{"formula": "Cs6PtGa4S10", "sg": "C2/m, monoclinic", "xc": "r²SCAN", "ΔEf [eV per atom]": -1.21}
{"formula": "MnFe3SiTe2Cl2", "sg": "P3m1, trigonal", "xc": "r²SCAN", "ΔEf [eV per atom]": -0.61}